Task: estimate the r2SCAN+rVV10 result for Sr3NdO4 [P2/c].
Answer: absolute reflectance anisotropy between polarizations at 633 nm 36 points, imaginary part of the interband dielectric function averaged over 800–2500 nm 3.0, average C_abs/V of a small sphere in water (λ = 700–1350 nm) 47.1 μm² per μm³ and average C_abs/V of a small sphere in water (λ = 400–700 nm) 7.1 μm² per μm³

Task: estimate the r2SCAN result for layered perovskite Sr2IrO4.
Answer: absolute reflectance anisotropy between polarizations at 633 nm 1 points, imaginary part of the interband dielectric function averaged over 800–2500 nm 0.4, average C_abs/V of a small sphere in water (λ = 700–1350 nm) 10.5 μm² per μm³ and average C_abs/V of a small sphere in water (λ = 400–700 nm) 11.5 μm² per μm³

Task: estimate the r2SCAN+rVV10 result for Sr2YO3 [No. 71].
Answer: absolute reflectance anisotropy between polarizations at 633 nm 24 points, imaginary part of the interband dielectric function averaged over 800–2500 nm 2.6, average C_abs/V of a small sphere in water (λ = 700–1350 nm) 41.9 μm² per μm³ and average C_abs/V of a small sphere in water (λ = 400–700 nm) 25.6 μm² per μm³

Task: estimate the r2SCAN result for BiGa2O4 [No. 141].
Answer: absolute reflectance anisotropy between polarizations at 633 nm 48 points, imaginary part of the interband dielectric function averaged over 800–2500 nm 0.5, average C_abs/V of a small sphere in water (λ = 700–1350 nm) 36.4 μm² per μm³ and average C_abs/V of a small sphere in water (λ = 400–700 nm) 4.2 μm² per μm³

Task: estimate the r2SCAN result for NaLa3O4 [No. 221].
Answer: absolute reflectance anisotropy between polarizations at 633 nm 0 points, imaginary part of the interband dielectric function averaged over 800–2500 nm 1.0, average C_abs/V of a small sphere in water (λ = 700–1350 nm) 25.8 μm² per μm³ and average C_abs/V of a small sphere in water (λ = 400–700 nm) 32.9 μm² per μm³

Task: estimate the r2SCAN result for Y2HfN3 [No. 71].
Answer: absolute reflectance anisotropy between polarizations at 633 nm 13 points, imaginary part of the interband dielectric function averaged over 800–2500 nm 3.4, average C_abs/V of a small sphere in water (λ = 700–1350 nm) 28.7 μm² per μm³ and average C_abs/V of a small sphere in water (λ = 400–700 nm) 16.1 μm² per μm³

Task: estimate the r2SCAN+U result for Na4GaVO4 [No. 166] (wavelength: 633, thickness: 10).
Answer: absolute reflectance anisotropy between polarizations at 633 nm 61 points, average C_abs/V of a small sphere in water (λ = 400–700 nm) 16.3 μm² per μm³, average C_abs/V of a small sphere in water (λ = 700–1350 nm) 32.6 μm² per μm³ and imaginary part of the interband dielectric function averaged over 800–2500 nm 0.7

Task: estimate the r2SCAN result for MgNbN2 [No. 141].
Answer: absolute reflectance anisotropy between polarizations at 633 nm 14 points, imaginary part of the interband dielectric function averaged over 800–2500 nm 3.8, average C_abs/V of a small sphere in water (λ = 700–1350 nm) 6.1 μm² per μm³ and average C_abs/V of a small sphere in water (λ = 400–700 nm) 25.7 μm² per μm³

Task: estimate the r2SCAN result for Ca5La3Cu8O16 [No. 123].
Answer: absolute reflectance anisotropy between polarizations at 633 nm 9 points, imaginary part of the interband dielectric function averaged over 800–2500 nm 0.1, average C_abs/V of a small sphere in water (λ = 700–1350 nm) 28.1 μm² per μm³ and average C_abs/V of a small sphere in water (λ = 400–700 nm) 11.4 μm² per μm³

Q: What does r2SCAN give for Ge2SbO6 [P42/mnm]?
A: The absolute reflectance anisotropy between polarizations at 633 nm is 10 points, the imaginary part of the interband dielectric function averaged over 800–2500 nm is 2.4, the average C_abs/V of a small sphere in water (λ = 700–1350 nm) is 17.4 μm² per μm³ and the average C_abs/V of a small sphere in water (λ = 400–700 nm) is 10.3 μm² per μm³.

Q: What does r2SCAN give for RbMoO3 [No. 221]?
A: The absolute reflectance anisotropy between polarizations at 633 nm is 0 points, the imaginary part of the interband dielectric function averaged over 800–2500 nm is 0.4, the average C_abs/V of a small sphere in water (λ = 700–1350 nm) is 45.2 μm² per μm³ and the average C_abs/V of a small sphere in water (λ = 400–700 nm) is 4.7 μm² per μm³.

Q: What does r2SCAN give for half-Heusler MgAuSn?
A: The absolute reflectance anisotropy between polarizations at 633 nm is 0 points.

Q: What does r2SCAN give for RbTe2 [No. 139]?
A: The absolute reflectance anisotropy between polarizations at 633 nm is 84 points.

Task: estimate the r2SCAN result for Ag3Br [I4/mmm].
Answer: absolute reflectance anisotropy between polarizations at 633 nm 25 points

Task: estimate the r2SCAN result for BiO2 [No. 136].
Answer: absolute reflectance anisotropy between polarizations at 633 nm 1 points, imaginary part of the interband dielectric function averaged over 800–2500 nm 1.3, average C_abs/V of a small sphere in water (λ = 700–1350 nm) 26.7 μm² per μm³ and average C_abs/V of a small sphere in water (λ = 400–700 nm) 7.7 μm² per μm³

Task: estimate the PBEsol result for Cs2Rb4O [No. 142] (wavelength: 633, thickness: 10).
Answer: absolute reflectance anisotropy between polarizations at 633 nm 10 points, average C_abs/V of a small sphere in water (λ = 400–700 nm) 16.2 μm² per μm³, average C_abs/V of a small sphere in water (λ = 700–1350 nm) 56.5 μm² per μm³ and imaginary part of the interband dielectric function averaged over 800–2500 nm 6.0

Task: estimate the r2SCAN result for AgBr2 [No. 129].
Answer: absolute reflectance anisotropy between polarizations at 633 nm 80 points

Task: estimate the r2SCAN result for Ba8Bi6O21 [No. 2].
Answer: absolute reflectance anisotropy between polarizations at 633 nm 4 points, imaginary part of the interband dielectric function averaged over 800–2500 nm 2.5, average C_abs/V of a small sphere in water (λ = 700–1350 nm) 5.1 μm² per μm³ and average C_abs/V of a small sphere in water (λ = 400–700 nm) 10.1 μm² per μm³

Task: estimate the r2SCAN result for ZrNb3O8 [No. 115].
Answer: absolute reflectance anisotropy between polarizations at 633 nm 39 points, imaginary part of the interband dielectric function averaged over 800–2500 nm 3.6, average C_abs/V of a small sphere in water (λ = 700–1350 nm) 18.8 μm² per μm³ and average C_abs/V of a small sphere in water (λ = 400–700 nm) 22.7 μm² per μm³

Q: What does r2SCAN+rVV10 give for Sr7LaSi16 [No. 191]?
A: The absolute reflectance anisotropy between polarizations at 633 nm is 50 points.

Q: What does r2SCAN give for Li3CaHf12N16 [No. 229]?
A: The absolute reflectance anisotropy between polarizations at 633 nm is 0 points, the imaginary part of the interband dielectric function averaged over 800–2500 nm is 0.2, the average C_abs/V of a small sphere in water (λ = 700–1350 nm) is 34.1 μm² per μm³ and the average C_abs/V of a small sphere in water (λ = 400–700 nm) is 10.6 μm² per μm³.

Q: What does r2SCAN give for Ca3Sc4O8 [R-3m]?
A: The absolute reflectance anisotropy between polarizations at 633 nm is 16 points, the imaginary part of the interband dielectric function averaged over 800–2500 nm is 3.0, the average C_abs/V of a small sphere in water (λ = 700–1350 nm) is 45.8 μm² per μm³ and the average C_abs/V of a small sphere in water (λ = 400–700 nm) is 6.1 μm² per μm³.

Q: What does r2SCAN+rVV10 give for Mg2PdAgSnSb [No. 25]?
A: The absolute reflectance anisotropy between polarizations at 633 nm is 6 points and the a* − b* is 53.

Q: What does r2SCAN+rVV10 give for Mg2PdCuSnSb [No. 160]?
A: The absolute reflectance anisotropy between polarizations at 633 nm is 14 points and the a* − b* is 45.